DFT results

At the r²SCAN level, Y2CoGe in Amm2, no. 38 shows an interband ε2 (0.5 eV) of 27, an interband ε2 (0.75 eV) of 25, an interband ε2 (1 eV) of 29, an interband ε2 (1.25 eV) of 22, an interband ε2 (1.5 eV) of 22 and an interband ε2 (2 eV) of 17.
At the r²SCAN level, CrMn2Fe in P4/mmm, no. 123 shows a nearest neighbours (Cr–Mn) of 2.53 Å and a nearest neighbours (Mn–Fe) of 2.53 Å.
According to r²SCAN+U, K2Fe2O(AsO4)2 in Pnma, no. 62 has a magnetic moment of 0.00 μB per atom.
According to r²SCAN, V3SiS6 in P6_3/mcm, no. 193 has a volume of 16.4 Å³ per atom.
According to r²SCAN, Pd3CuAu in C2/c, no. 15 has a states at the Fermi level of 0.74 per eV per atom.
At the r²SCAN level, WPd2Pt3 in P2/m shows a resistivity times mean free path along worst axis of 18.2 ×10⁻¹⁶ Ω m².
According to r²SCAN+U+rVV10 shifted to the HSE06 gap, CoMn2O6 in C2/m, no. 12 has an onset of direct absorption at 1 per μm of 2.95 eV, a computed onset above band gap of 0.40 eV, an onset of direct absorption at 10 per μm of 3.22 eV, a direct absorption at 589 nm of 0.00 per μm and an efficiency of an ideal solar cell 0.5 μm thick by direct absorption of 4.3 %.
At the r²SCAN level, SrAu4Sn6 in I-42m, no. 121 shows a reflectance (450 nm) of 65 %, a reflectance (550 nm) of 66 %, a reflectance (633 nm) of 68 % and a reflectance (650 nm) of 68 %.
According to r²SCAN, W2CoRh in P4/mmm, no. 123 has an electrons per atom (filled shells, W 5d) of 5.0, a band centre from the Fermi level (filled shells, W 5d) of -3.04 eV, an electrons per atom (filled shells, Co 3d) of 7.7, a band centre from the Fermi level (filled shells, Co 3d) of -2.75 eV, an electrons per atom (filled shells, Rh 4d) of 8.2 and a band centre from the Fermi level (filled shells, Rh 4d) of -3.21 eV.
At the r²SCAN shifted to the HSE06 gap level, K3Al(PO4)2 in C2/m shows a refractive index at long wavelengths of 1.60, an electronic permittivity of 2.56, a refractive index at 589 nm of 1.61, a birefringence at long wavelengths of 0.018, a birefringence at 589 nm of 0.019 and a Abbe number of 86.
At the r²SCAN level, Zr3Ni8Pt in R3m, no. 160 shows a reflectance (450 nm) of 54 %, a reflectance (550 nm) of 61 %, a reflectance (633 nm) of 66 % and a reflectance (650 nm) of 66 %.
At the r²SCAN level, Zr2CrPd9 in P4/mmm, no. 123 shows a nearest neighbours (Zr–Pd) of 2.77 Å, a nearest neighbours (Cr–Pd) of 2.79 Å and a nearest neighbours (Pd–Pd) of 2.79 Å.
According to r²SCAN+U shifted to the HSE06 gap, CoSn(BO3)2 in R-3, no. 148 has a refractive index at 589 nm (across c) of 1.88 and a refractive index at 589 nm (along c) of 1.79.
At the HSE level, GaSbO4 in I41md shows a computed least direct gap of 2.84 eV, a computed band gap with spin-orbit coupling of 2.84 eV and a computed least direct gap with spin-orbit coupling of 2.84 eV.
At the r²SCAN+rVV10 level, MgPTe3 in C2/m, no. 12 shows a nearest neighbours (P–P) of 2.25 Å, a nearest neighbours (P–Te) of 2.44 Å and a nearest neighbours (Mg–Te) of 2.96 Å.
According to r²SCAN, Y2Cu3Ga2 in C2/m has an elastic constant (C46) of -6.2 GPa.